crystal, symmetry, theory, average volume per atom [Å³ per atom]
tetragonal Nb2BaCu2O7, I4/mmm, MACE-MPA-0 (machine-learned potential), 13